Calculated properties

## 4H-SiC, B atom occupying a C lattice site, defects of charge -1 on quasi-cubic C sites of the 4H lattice, mean over crystal directions, ignoring scattering by free carriers
PBEsol (partly with r2SCAN force constants) + T-matrix and Boltzmann transport results
remark: the same calculation in r2SCAN missed its lab check on dopants that give free carriers; the defect's scattering is probably a little low; the change in the bonds probably reaches beyond the atoms calculated
lattice thermal conductivity at 300 K (1e17 defects/cm³): 425 W/(m K)
lattice thermal conductivity at 300 K (1e18 defects/cm³): 425 W/(m K)
lattice thermal conductivity at 300 K (1e19 defects/cm³): 421 W/(m K)
lattice thermal conductivity at 300 K (1e20 defects/cm³): 388 W/(m K)
lattice thermal conductivity at 300 K (1e21 defects/cm³): 269 W/(m K)